Simulation summary

crystal & space group & theory & result \\
\hline
Cs$_{5}$Au$_{4}$Br & Immm, No. 71 & HSE06 hybrid DFT & theoretical smallest direct gap 2.83 eV; theoretical band gap with SOC 2.77 eV; theoretical smallest direct gap including spin–orbit coupling (SOC) 2.79 eV \\
C$_{7}$H$_{8}$S & P2$_{1}$/c, No. 14 & HSE06 hybrid DFT & theoretical smallest direct gap 4.79 eV; theoretical band gap with SOC 4.72 eV \\